Relaxed structures from a DFT study of the reaction Si-CH3 + H2S → Si-SH + CH4 of one molecule with one Si-CH3 bond in organosilicate glass (SiCOH) with one methyl group to each Si (modelled as Si22C22O33H66)

They can include metastable forms, forms that only their symmetry keeps from distorting, and reference structures, such as a clean host or a free molecule. Many lattices were held, and may come from another functional. Learned potentials proposed many of the starting structures, and made any amorphous part.

A cell of the film after the gas was taken out (22 C, 66 H, 33 O and 22 Si atoms), relaxed in r2SCAN+rVV10:
143
Lattice="11.0894 -0.0019 -0.0105 -0.0254 12.0279 0.3979 -0.02 0.3939 12.4046" pbc="T T T"
Si 4.674 3.511 0.14
C 5.772 2.035 0.196
H 0.873 1.765 0.264
C 0.743 2.849 0.338
O 1.29 7.101 0.286
H 10.784 3.036 0.573
O 5.51 4.832 0.611
O 6.115 7.356 0.963
Si 6.311 8.985 1.09
H 6.142 1.866 1.212
O 3.425 3.316 1.165
O 3.638 6.581 1.257
H 3.93 9.504 1.423
Si 5.184 6.149 1.518
Si 1.877 3.499 1.631
Si 2.057 6.586 1.632
H 8.975 2.504 1.898
H 9.411 4.223 1.894
H 10.013 7.116 1.918
O 7.694 9.246 1.928
O 1.579 5.069 1.968
C 4.85 9.701 1.986
H 4.948 10.785 2.104
H 10.576 12.032 2.1
H 7.732 3.733 2.163
H 8.469 6.308 2.208
H 0.826 10.887 2.204
C 8.776 3.472 2.372
H 0.939 0.397 2.693
C 9.229 6.95 2.661
H 1.983 8.726 2.833
C 0.247 11.616 2.782
H 7.409 12.045 2.867
O 1.684 2.681 3.021
H 4.734 9.266 2.986
C 1.741 7.686 3.07
Si 8.489 8.553 3.166
C 5.436 5.783 3.306
H 6.055 0.559 3.448
H 0.705 7.657 3.415
H 9.666 6.413 3.505
H 4.823 4.918 3.588
H 6.474 5.556 3.568
O 9.665 9.541 3.651
H 5.124 6.631 3.927
H 2.381 7.391 3.91
C 6.935 11.973 3.853
H 6.632 10.931 3.991
Si 9.084 3.365 4.188
Si 10.521 10.8 4.205
O 7.407 8.342 4.373
Si 1.153 2.895 4.549
O 10.672 3.276 4.508
Si 8.111 0.478 4.79
O 8.3 2.084 4.784
H 2.067 5.16 4.848
O 8.493 4.676 4.941
H 3.812 11.847 4.979
O 9.544 11.821 5.002
H 4.402 1.429 5.051
O 1.336 1.471 5.311
O 0.532 10.238 5.268
C 3.996 0.487 5.436
H 3.202 3.927 5.42
C 2.143 4.21 5.387
H 10.343 7.302 5.573
H 0.051 5.741 5.822
Si 7.296 8.173 5.986
C 10.376 6.41 6.21
H 4.86 8.057 6.162
H 5.427 9.741 6.226
Si 2.413 0.787 6.325
Si 8.748 5.541 6.294
H 1.708 7.863 6.34
H 1.82 4.364 6.421
O 7.526 6.617 6.409
H 4.736 12.074 6.479
C 5.638 8.718 6.556
O 8.488 9.074 6.631
O 7.456 12.097 6.628
Si 0.899 10.125 6.848
C 1.9 8.601 7.123
H 2.968 8.835 7.119
H 10.696 6.723 7.207
O 1.753 11.434 7.298
O 2.689 1.784 7.585
O 8.688 4.536 7.569
H 5.574 8.694 7.65
O 10.633 10.106 7.738
H 3.262 6.104 7.909
Si 9.155 9.538 8.027
O 8.989 1.188 8.096
H 4.615 4.974 8.051
H 1.649 8.145 8.085
Si 7.753 12.17 8.223
H 5.831 1.553 8.279
C 3.982 5.669 8.612
C 6.238 0.631 8.709
O 8.238 10.686 8.711
O 0.363 1.802 8.786
Si 1.942 2.085 9.003
H 4.619 6.476 8.985
O 9.2 8.28 9.032
H 5.441 11.885 9.025
Si 8.831 4.601 9.191
Si 9.93 1.713 9.314
O 2.13 3.659 9.363
O 9.889 5.785 9.555
H 6.79 5.88 9.647
O 9.43 3.199 9.741
H 6.476 4.143 9.711
H 3.283 8.65 9.674
H 6.422 0.805 9.774
Si 3.086 4.818 9.977
C 7.201 4.919 9.976
Si 9.92 7.309 10.114
O 0.392 7.763 10.231
C 2.671 0.992 10.298
H 3.755 1.136 10.343
H 2.455 11.972 10.437
C 3.061 8.593 10.743
C 9.817 0.577 10.765
O 2.162 5.869 10.809
H 10.134 11.601 10.892
O 4.108 4.112 11.029
H 8.788 0.488 11.13
H 7.278 4.947 11.068
Si 1.705 7.402 11.116
H 2.792 9.599 11.085
H 7.312 9.743 11.249
H 5.572 10.076 11.232
H 2.261 1.182 11.294
H 3.972 8.29 11.27
H 10.432 0.937 11.594
H 7.99 7.266 11.641
C 9.071 7.407 11.732
H 0.917 3.686 11.762
C 6.485 10.159 11.831
H 6.618 2.559 11.943
H 6.687 11.228 11.97
H 9.245 8.367 12.229
H 5.211 1.53 12.285
H 9.454 6.619 12.387
